First-principles data

clean β-Ga2O3(010) surface, Cl atom (in Cl3Hf; bonded to Hf) of reacted HfCl4 (split into Cl3Hf (on Ga and O) and Cl (on Ga)), coverage 0.73 per nm² by r2SCAN+rVV10 (remark: the surface is metastable, as it has a lower form; other products may be lower) -> Cl-Hf bond distance 2.36 Å, Δz above the uppermost heavy atom of the adsorbate-free surface 3.8 Å